DFT results

1. AgPtGa8 (space group C222): PET-OMat-S (machine-learned potential) highest zone-centre vibration of the computed cell 188.2 cm⁻¹
2. MnBi2Te4 (space group R-3m), ultrathin sheet, 1-layer: DFT (LDA) electron affinity 4.19 eV
3. In2NP (space group P3m1), (11-20) surface, 7.6 Å film: DFT (PBEsol) mean distance to the nearest neighbour 2.202 Å, distance between the film's outermost nuclei 6.896 Å, shortest distance between two atoms 2.060 Å
4. FeNiZnSn (space group P4mm): DFT (PBE) net magnetic moment 0.61 μB/atom
5. wurtzite BN, neutral N interstitial (N_i), 36-atom cell, B-rich growth conditions: SevenNet-0+D3(BJ) (machine-learned potential) formation energy 8.72 eV
6. CdCl2-type NiCl2 (space group R-3m), -2% biaxial strain in the (0001) plane: r2SCANh calculated widest gap near the Fermi level 3.443 eV, calculated gap between filled and empty levels 3.443 eV, largest spin moment on one atom 1.608 μB; vs measured: unstrained NiCl2 (CdCl2 type, R-3m): ordered moment 2.11 μB (for Ni); unstrained NiCl2 (R-3m): band gap 4.7 eV
7. MnFeTe2 (space group P-3m1), (10-10) surface, 7.2 Å film: DFT (PBE) surface energy 0.53 J/m2
8. TaNbN (space group P31m), neutral B in an interstitial position (B_i), 27-atom supercell: DFT (PBE) density of states within about 0.4 eV of the Fermi level 0.462 states/eV per atom
9. KNaSe (space group Pnma), (100) surface, 8.1 Å film: MACE-MPA-0 (machine-learned potential) surface energy 0.41 J/m2
10. NbPO5 (space group P4/nmm), (100) surface, 6.5 Å film: DFT (PBEsol) mean distance to the nearest neighbour 1.615 Å, distance between the film's outermost nuclei 6.145 Å, shortest distance between two atoms 1.461 Å
11. AgAlSSe (space group Cc), (010) face, d_slab = 8.3 Å: DFT (PBE) surface energy 0.35 J/m2
12. CoNiSi (space group F-43m): DFT (PBE) lattice constant a 5.362 Å
13. ordered W0.5Mo0.5S2 (space group P-6m2), Cl-for-S substitution (ClS) (next to 3 W), site fraction 1/16: PBE+D3(BJ) lattice constant a 3.145 Å, lattice constant c 12.11 Å, mean distance from the doped site to its 3 nearest neighbours 2.509 Å, change in volume per atom -0.368 %
14. ordered Mg0.25Zn0.75O (space group Pm), N-for-O substitution (NO) (site 4 of 4), doped with 25% nitrogen: DFT (PBE) (remark: doubtful) net spin moment of the cell 0.184 μB, largest spin moment on one atom 0.097 μB
15. rock-salt BaO, (001) face, d_slab = 8.4 Å: DFT (PBEsol) ionization energy 3.15 eV; vs measured: BaO (Fm-3m): ionisation energy 5 eV (photoemission threshold)
16. Sc2Ti2O7 (space group C2/m): rigid-ion Morse (force field) volume 13.2 Å³/atom
17. NaLiGaH2, (110) slab, thickness ≈ 8 Å, indices referred to the ordered cell: rev-vdW-DF2 work function 2.41 eV
18. YInGa2O6 (space group R3), neutral antisite In on the Y sublattice (InY), 40-atom supercell: DFT (PBE) mean outward shift of the defect site's first shell of neighbours -0.043 Å, largest shift of a host atom 0.072 Å
19. InAlAsSb (space group P3m1), neutral missing In atom (VIn) (next to 4 As), 36-atom supercell: DFT (r2SCAN) mean outward shift of the defect site's first shell of neighbours -0.193 Å, largest shift of a host atom 0.280 Å
20. Ni, (0001) film, about 10 Å thick, with Au for the outermost Ni: DFT (r2SCAN) density of states within about 0.2 eV of the Fermi level 0.927 states/eV per atom, spin polarisation near the Fermi level -71.66 %, largest spin moment on one atom 0.750 μB
21. La2Si3O9 (space group P63/m), neutral O interstitial (O_i), vs. pure elements, 28 atoms/cell: DFT (PBE) (remark: doubtful: it includes the strain energy of another functional's geometry) formation energy 1.46 eV
22. HfGeSi4N8 (space group Pm): DFT (PBEsol) mean electron effective mass 0.72 m_e
23. GaSe, ultrathin sheet: PBE+D3 ionization energy 5.90 eV
24. CoCuGe2 (space group Pmn21), (100) face, d_slab = 3.5 Å: DFT (PBE) work function 4.68 eV
25. PbHgS2 (space group R3m): DFT (r2SCAN) calculated band gap 1.18 eV
26. Nb2As3P, (010) film, about 8 Å thick (on the ordered crystal's own axes): DFT (PBEsol) work function 4.53 eV
27. Ru2PtNi2Al5 (space group P4/mmm): PET-OMat-S (machine-learned potential) volume 13.2 Å³/atom
28. Pd2SnGe (space group Pmn21), (100) surface, 5.4 Å film: r2SCAN+rVV10 (remark: doubtful: it includes the strain energy of another functional's geometry) surface energy 1.36 J/m2
29. CsAuBr3 perovskite (space group I4/mmm), (100) face, d_slab = 15.9 Å: DFT (PBE) ionization energy 6.24 eV
30. GaBAs2 (space group R3m), (11-20) face, d_slab = 3.7 Å: HSE06@PBE calculated smallest direct gap 2.083 eV
31. TiSn2Se6 (space group C2/m), ultrathin sheet, 1-layer: PBE+D3(BJ) mean distance to the nearest neighbour 2.636 Å, height between the outermost atoms 3.252 Å, lattice constant a 3.684 Å, lattice constant b 19.75 Å
32. SrCu2Sb2 (space group P4/nmm), (110) surface, 4.5 Å film: optB86b-vdW (remark: doubtful: it includes the strain energy of another functional's geometry) surface energy 0.74 J/m2